scalar-relativistic Hartree-Fock predicts that an isolated pair of neutral Rb and Pb atoms (lowest electronic state found, relative to the separate atoms) (remark: not checked against measurements) has an E_int at R = 0.8 Å of 711.4 eV, an E_int at R = 0.9 Å of 443.2 eV and an E_int at R = 1 Å of 283.8 eV.